DFT results

Cs4BaNa7 (space group P-3m1) by DFT-LDA → near-Fermi-level density of states (DOS, window half-width ≈ 0.4 eV) 0.746 states/eV per atom, enthalpy of mixing ΔH_mix from the P63/mmc end members CsBa2 and CsNa2 18.19 meV atom⁻¹